First-principles data

N segregant at the coincidence interface between Ir(111) and β-Si3N4(0001), most stable site, one solute atom per 1.60 nm², matched at 25:3 surface cells, rotated by 30°, Si3N4 strained by 3.2% and 3.2%; r2SCAN meta-GGA (remark: an idealized interface, with no sites tried inside the Si3N4); shortest N-N distance from the solute 1.25 Å; Bader charge of the N solute -0.30 e